Simulation summary

| formula | symmetry | case | functional | remark | result |
|---|---|---|---|---|---|
| amorphous multicomponent oxide with In, Ga and Zn cations in a mole ratio of 2:3:1 | - | O atom (of a hydroxyl; neighbours Zn at 2.18 Å (which has 6 O), In at 2.20 Å (3 O), In at 2.28 Å (6 O); H at 1.001 Å; 1.0 Å from the defect) at interstitial H (charge -1; as a hydroxyl; nearest metals Zn at 2.2 Å, In at 2.4 Å, In at 2.6 Å, In at 2.8 Å and Ga at 3.3 Å) | r2SCAN ΔSCF | a learned potential made the glass; metals trap two of the electrons, and in HSE06 such forms are almost never as stable as charge +1; without the cell's charged background, about 0.2 eV higher per unit of positive charge | O 1s core-level shift (CLS) from the mean O binding energy in the pristine film 0.82 eV |
| monoclinic HfO<sub>2</sub>(001)/amorphous SiO<sub>2</sub> stack | - | O atom (bonded to 4 Hf at 1.95 to 2.36 Å; 3.0 Å from the defect's centre; 2.7 Å into the monoclinic HfO2 from the interface) at an O vacancy (charge +2; 3.5 Å into the monoclinic HfO2 from the interface) in a stack | HSE06 ΔSCF | atoms' shifts narrowly missed their lab check; one small model of the interface; atoms move off their sites; the defect has rebonded away from its first site | O 1s binding energy shift with respect to the same atom without the defect 1.31 eV |
| amorphous In-Ga-Zn oxide (In:Ga:Zn = 1:3:6) | - | O atom (of those within 4 Å) whose 1s level changes most at an O vacancy holding two H (charge 0) | LAK ΔSCF on r2SCAN geometries | not checked against measurements; a learned potential made the glass; some sites include a lasting rearrangement of the glass | average O 1s binding energy shift of 8 sites with respect to the O average in the defect-free film 0.13 eV; minimum ΔE<sub>B</sub>(O 1s) over 8 sites, referenced to the mean for O in the defect-free film -0.62 eV; highest O 1s core-level shift among 8 sites, relative to the mean O 1s binding energy of the defect-free film 0.65 eV; O 1s binding energy shift scatter (1σ, 8 sites) 0.44 eV |
| baddeleyite-type hafnium oxide | - | Cd dopant on a Hf site, charge 0, atom: O with 1 O at 1.49 Å and 2 Hf at 2.11 to 2.28 Å, 3.0 Å from the defect | r2SCAN ΔSCF | such values missed their lab check; less sure, as charge may have moved towards the hole | O 1s core-level shift relative to the same site in the perfect crystal 2.71 eV; O 1s core-level binding energy shift relative to the average over O sites in the perfect crystal 2.47 eV; final-state term of the O 1s CLS (referenced to the equivalent site in the defect-free bulk) -0.07 eV |
| clean (0001) surface of hexagonal La<sub>2</sub>O<sub>3</sub> | - | surface O atom (bonded to 4 La; 0.8 Å below the adsorbate-free surface's top heavy atom) beside reacted HF (split into F (on La) and H (on O)), surface coverage 0.83 nm⁻² | HSE06 ΔSCF on r2SCAN+rVV10 geometries | its lab check passed, but had no case like this; the substrate's O line converged slowly; other products may be lower; a little less sure, as it converged slowly | binding energy offset of the oxygen 1s photoemission peak from the substrate's own peak -0.02 eV |
| amorphous multicomponent oxide with In, Ga and Zn cations in a mole ratio of 3:2:1 | - | O atom (neighbours Ga at 1.88 Å (which has 4 O), Zn at 1.97 Å (4 O), In at 2.05 Å (5 O); 2.72 Å from the defect) at an O vacancy (charge 0; the missing O was bonded to 1 In and 2 Ga; nearest metals Ga at 1.5 Å, In at 1.9 Å, Ga at 2.2 Å, Ga at 3.4 Å and Ga at 3.5 Å) | r2SCAN ΔSCF | not checked against measurements; a learned potential made the glass | O 1s core-level shift (CLS) from the mean O binding energy in the pristine film 0.05 eV |
| alpha-quartz SiO2 | P3221 | Ga on Si's site next to Mg on Si's site, charge -1, atom: O with 1 O at 1.52 Å, 1 Ga at 1.97 Å and 1 Mg at 1.98 Å, 2.0 Å from the defect | HSE06 ΔSCF on r2SCAN geometries | such values missed their lab check | O 1s binding energy shift with respect to the pristine bulk 0.27 eV |
| amorphous Al<sub>2</sub>O<sub>3</sub> on an amorphous In<sub>3</sub>GaZn<sub>2</sub>O<sub>8</sub> substrate | - | O atom (bonded to 2 Al at 1.76 to 1.84 Å and 1 Ga at 1.80 Å; 2.8 Å from the defect's centre; 0.2 Å into the amorphous Al2O3 from the interface) at an O vacancy with added F (charge +1; 1.2 Å into the amorphous In3GaZn2O8 from the interface) in a stack | PBEsol ΔSCF on HSE06 geometries | atoms' shifts narrowly missed their lab check; one small model of the interface | O 1s core-electron binding energy shift (ΔCEBE), zeroed at the interior average of the amorphous Al<sub>2</sub>O<sub>3</sub> film without the defect 0.22 eV; initial-state component of the O 1s binding-energy shift, referenced to the average peak position inside the pristine a-Al<sub>2</sub>O<sub>3</sub> 0.47 eV; final-state contribution to the O 1s core-level shift relative to the mean line inside defect-free amorphous Al<sub>2</sub>O<sub>3</sub> -0.25 eV |
| amorphous multicomponent oxide with In, Ga and Zn cations in a mole ratio of 1:2:1 | - | O atom (neighbours Ga at 1.85 Å (which has 4 O), Ga at 1.86 Å (4 O), Zn at 2.03 Å (4 O); 3.43 Å from the defect) at an O vacancy (charge 0; the missing O was bonded to 1 In, 1 Ga and 1 Zn; nearest metals In at 1.3 Å, Ga at 1.7 Å, Zn at 3.2 Å, In at 3.4 Å and Zn at 3.5 Å) | LAK ΔSCF on r2SCAN geometries | not checked against measurements; a learned potential made the glass; includes a lasting rearrangement of the glass | O 1s core-level shift (CLS) from the mean O binding energy in the pristine film 0.20 eV |
| hydroxyl-covered wurtzite-type ZnO(0001) bearing 5.6 bridge-bonded OH groups per square nanometer | - | O atom (bonded to C, and to Zn of the surface; accepting an H bond from O) of intact adsorbed CO, surface coverage 0.92 nm⁻² | HSE06 ΔSCF on r2SCAN+rVV10 geometries | not checked against measurements; the slab has an unscreened polarization field; a bond of the surface opens | O 1s XPS chemical shift referenced to the O atom bonded to C in the free CO molecule -8.46 eV |
| amorphous GaZnO_x (Ga/Zn = 5/1) | - | O atom (neighbours Ga at 1.82 Å (which has 4 O), Ga at 1.84 Å (5 O), Ga at 2.31 Å (5 O); 3.41 Å from the defect) at an O vacancy holding one H (charge +1; as H on metal; the missing O was bonded to 3 Ga; nearest metals Ga at 1.6 Å, Ga at 1.9 Å, Ga at 2.3 Å, Ga at 3.2 Å and Ga at 3.6 Å) | LAK ΔSCF on r2SCAN geometries | not checked against measurements; a learned potential made the glass; includes a lasting rearrangement of the glass; without the cell's charged background, about 0.2 eV higher per unit of positive charge | O 1s core-level shift (CLS) from the mean O binding energy in the pristine film -0.67 eV |
| nitrided SiO2 on the polar faces of 4H-SiC | - | O atom (bonded to 3 Si at 1.75 to 1.76 Å; 4.2 Å from the defect's centre; 3.1 Å into the amorphous SiO2 from the interface at the Si face (0001) of 4H-SiC) at an O vacancy (charge +2; 5.4 Å into the amorphous SiO2 from the interface at the C face (000-1) of 4H-SiC) in a stack | PBEsol ΔSCF on HSE06 geometries | atoms' shifts narrowly missed their lab check; one small model of the interface; not converged with the cell's size | O 1s binding energy shift with respect to the same atom without the defect 2.54 eV; O 1s chemical shift due to initial-state effects, relative to the same atom in the defect-free system 2.61 eV; final-state (screening) contribution to the O 1s binding energy shift relative to the same atom in the defect-free structure -0.07 eV |